Computed values

| Compound | Symmetry | Case | Method | Remark | Result | experimental value |
|---|---|---|---|---|---|---|
| NbTiC2 | R-3m | (11-20) face, thickness t = 6.2 Å | DFT-PBEsol | - | surface energy 3.7 J/m² | - |
| NbAlN2 | P-3m1 | (11-20) surface, 5.8 Å film | DFT-PBEsol | - | work function 3.5 eV | - |
| Al5GaN6 | P31m | (10-10) face, thickness t = 4.7 Å | HSE06@PBE | - | calculated band gap 3.2 eV | - |
| HfSnGeSiO8 | P2 | - | DFT-PBE | - | shear modulus (Hill average) 95.12 GPa; Young's modulus (Hill average) 247.8 GPa; highest zone-centre vibration of the computed cell 762.5 cm⁻¹; energy of mixing from SnGe2SiO8 and SnHf2SiO8 in the P2 structure 36.76 meV/atom; Poisson's ratio (Hill average) 0.303; longitudinal speed of sound in a polycrystal 6.973 km/s | - |
| Y4AsPSe3 | P-6m2 | - | DFT-PBEsol | - | volume 26 Å³ per atom | - |
| MoTi | Cmmm | (010) face, thickness t = 11.6 Å | revPBE | - | work function 4.0 eV | - |
| Al3NiPtCo | Amm2 | (010) face, thickness t = 6.2 Å | DFT-PBEsol | - | work function 4.9 eV | - |
| MoWTe4 | Cm | 2D form, 4-layer | HSE06@PBE | doubtful | ionization potential 4.9 eV | - |
| Al2AsSb | P3m1 | - | DFT-HSE06 | - | calculated band gap 1.0 eV | - |
| tetragonal caesium bifluoride | - | - | DFT-PBEsol | - | lattice constant a 6.111 Å; lattice constant c 7.692 Å | a = 6.14, c = 7.84 Å (α, 313 K) |
| NiPtSi2 | Pmc21 | (010) face, thickness t = 17.2 Å | DFT-r2SCAN | - | calculated band gap 0.0 eV | - |
| zirconium mononitride (ZrN) | - | film with its surfaces parallel to the (10-10) planes, with a thickness of about 8 Å | DFT (LDA) | - | work function 3.6 eV | - |
| lutetium orthotantalate (LuTaO4) | P2/c | (001) face, thickness t = 10.5 Å | DFT-PBEsol | doubtful: it includes the strain energy of another functional's geometry | surface energy 1.4 J/m² | - |
| B1 magnesia | - | substitutional P on the O site (P_O), 1 out of 16 | DFT-PBEsol | - | calculated widest gap near the Fermi level 2.915 eV; calculated gap between filled and empty levels 0.000 eV | undoped MgO (rock-salt, Fm-3m): band gap = 7.8 eV (approximate) |
| FeI2 | P-3m1 | - | DFT (LDA) | - | density of states within about 0.2 eV of the Fermi level 1.264 states/eV per atom; mean Fermi velocity 0.864 10⁵ m/s; spin polarisation near the Fermi level -97.66 %; largest spin moment on one atom 3.249 μB | ordered moment = 3.7 μB (CdI2 type, for Fe) |
| Al3Pt2 | P-3m1 | (10-10) face, thickness t = 3.6 Å | rSCAN | doubtful: it includes the strain energy of another functional's geometry | surface energy 2.0 J/m² | - |
| ZnMg3S4 | Pm-3m | - | PBE+D3 | - | volume 18 Å³ per atom | - |
| Ga3AlP3As | R3m | (11-20) surface, 9.7 Å film | vdW-DF-C09 | - | calculated band gap 0.9 eV | - |
| Y2ClF | R3m | (11-20) face, thickness t = 3.7 Å | DFT (LDA) | doubtful: it includes the strain energy of another functional's geometry | surface energy 0.9 J/m² | - |
| TiSi2-type titanium digermanide | - | (001) face, thickness t = 11.0 Å | DFT-PBE | - | surface energy 1.5 J/m² | - |
| Sn2Si3C2Ge3 | Cm | (010) surface, 3.8 Å film | DFT-PBE | - | surface energy 0.6 J/m² | - |
| InScYN3 | P3m1 | substitutional Zr on the Sc site (Zr_Sc), 1 out of 4 | DFT-PBEsol | - | substitution energy 0.2 eV | - |
| Ni3Fe | Fm-3m | - | DFT (LDA) | doubtful: it includes the strain energy of another functional's geometry | energy of mixing from Fe and Ni in the Im-3m structure -32.68 meV/atom | - |
| Ga2NAs | P3m1 | neutral N vacancy, 36-atom cell, from the pure elements | DFT-PBEsol | doubtful: a label or description may not fit the structure that was computed | formation energy 0.2 eV | - |